First-principles data

## reaction Ru(cymene)(chd)* → Ru(cymene)* + chd* on Ru(10-15) precovered with 5.9 CO per nm², 1.69 nm² cell, chd: 1,3-cyclohexadiene, cymene: p-cymene
r²SCAN+rVV10//rev-vdW-DF2 results
remark: the same calculation in rev-vdW-DF2 missed its lab check on clean surfaces' barriers; any barrier to entering the layer is left out
transition-state energy relative to the gas-phase reactant: -4.58 eV

## Ru2Al3 (I4/mmm), Hf on Ru's site
r²SCAN results
remark: not checked against measurements
solution energy of Hf relative to bulk Hf and bulk Ru: 1.51 eV